[r2SCAN+rVV10] a 4-layer stack of MoSe2 in AbA BcB AbA BaB stacking, sites lettered from the bottom, anions in capitals (remark: not checked against measurements): contribution of layer 1 from the bottom to the conduction band minimum = 10 %, contribution of layer 2 from the bottom to the conduction band minimum = 25 %, contribution of layer 3 from the bottom to the conduction band minimum = 43 %, contribution of layer 4 from the bottom to the conduction band minimum = 22 %